Calculated properties

compound & system & theory & remark & peak total electron-impact ionization cross section [Å²] \\
\hline
gaseous Al(NEtMe2) & name: (ethyldimethylamine)aluminium & binary-encounter-Bethe (BEB) theory on Hartree-Fock orbitals with an ωB97M-V threshold & this method missed its lab check & 18.2 \\
gaseous GeHMe2 & name: hydridodimethylgermanium & binary-encounter-Bethe (BEB) theory on Hartree-Fock orbitals with an ωB97M-V threshold & this method missed its lab check & 10.1 \\
gaseous Te(iPr)2 & name: diisopropyltellurium & binary-encounter-Bethe (BEB) theory on Hartree-Fock orbitals with an ωB97M-V threshold & this method missed its lab check & 21.6 \\
gaseous GaMeCl & name: chloro(methyl)gallium & binary-encounter-Bethe (BEB) theory on G0W0 levels//ωB97X-D3(BJ) & this method missed its lab check & 10.0 \\
gaseous SiMe(NMe2)3 & name: tris(dimethylamino)(methyl)silane & binary-encounter-Bethe (BEB) theory on Hartree-Fock orbitals with an ωB97M-V threshold & this method missed its lab check & 28.8 \\
gaseous GaCpCl2 & name: dichloro(cyclopentadienyl)gallium & binary-encounter-Bethe (BEB) theory on Hartree-Fock orbitals with an ωB97M-V threshold & this method missed its lab check & 18.9 \\
gaseous P(tBu)Cl2 & name: (tert-butyl)dichlorophosphine & binary-encounter-Bethe (BEB) theory on G0W0 levels//ωB97X-D3(BJ) & this method missed its lab check & 22.0 \\
gaseous AsH2(OtBu) & name: (tert-butoxy)arsine & binary-encounter-Bethe (BEB) theory on G0W0 levels//ωB97X-D3(BJ) & this method missed its lab check & 18.0 \\
gaseous P(CF3) & name: (trifluoromethyl)phosphorus & binary-encounter-Bethe (BEB) theory on Hartree-Fock orbitals with an ωB97M-V threshold & this method missed its lab check & 7.19 \\
gaseous Sb(SiMe3) & name: (trimethylsilyl)antimony & binary-encounter-Bethe (BEB) theory on Hartree-Fock orbitals with an ωB97M-V threshold & this method missed its lab check & 17.4 \\
gaseous GaPhCl2 & name: dichloro(phenyl)gallium & binary-encounter-Bethe (BEB) theory on G0W0 levels//ωB97X-D3(BJ) & this method missed its lab check & 22.8 \\
gaseous GeH2Me2 & name: dimethylgermane & binary-encounter-Bethe (BEB) theory on G0W0 levels//ωB97X-D3(BJ) & this method missed its lab check & 10.9 \\
gaseous Sn(NEtMe)3 & name: tris(ethylmethylamido)tin & binary-encounter-Bethe (BEB) theory on G0W0 levels//ωB97X-D3(BJ) & this method missed its lab check & 40.2 \\
gaseous Si(nBu)F2 & name: butyldifluorosilicon & binary-encounter-Bethe (BEB) theory on G0W0 levels//ωB97X-D3(BJ) & this method missed its lab check & 16.1 \\